Calculated properties

PBE0-D3(BJ)//ωB97X-D3(BJ) predicts that the gas-phase dissociation TaF4(NCO) → TaF4 + NCO (remark: not checked against measurements) has a D_0 of 4.59 eV. B2GP-PLYP-D3(BJ)//ωB97X-D3(BJ) gives the gas-phase dissociation FeMe2 → FeMe + CH3 (remark: not checked against measurements; spin-contaminated) a D_0 of 2.78 eV. r²SCAN-D4//ωB97X-D3(BJ) predicts that cleavage of the MoF2–H bond in gas-phase MoHF2 (remark: not checked against measurements) has a D_0 of 2.65 eV. r²SCAN-D4//ωB97X-D3(BJ) gives the gas-phase dissociation Mg(NCO)2 → Mg(NCO) + NCO (remark: not checked against measurements) a D_0 of 4.57 eV.